Computed values

Calculations on VReS4 [Cm] (pressure: 4 GPa) with r2SCAN+D3(BJ) yield a lattice constant a of 12.11 Å, a lattice constant b of 3.129 Å, a lattice constant c of 5.579 Å, a density of 6.332 g/cm³, a mean distance to the nearest neighbour of 2.331 Å and a mean distance from the S site to its 3 nearest neighbours of 2.359 Å. With r2SCAN+SOC, we obtain for TiIr3Ga2 [P4/mmm] (pressure: 5 GPa) a density of states within about 0.2 eV of the Fermi level of 0.330 states/eV per atom. With PET-OMat-S (machine-learned potential), we obtain for CrOsCo4Al2 [R-3m] a lowest optical phonon at the zone centre (negative if imaginary) of 119.9 cm⁻¹. With MACE-MPA-0 (machine-learned potential), we obtain for Fe5Co2Pd [R3m] a lowest optical phonon at the zone centre (negative if imaginary) of 113.6 cm⁻¹.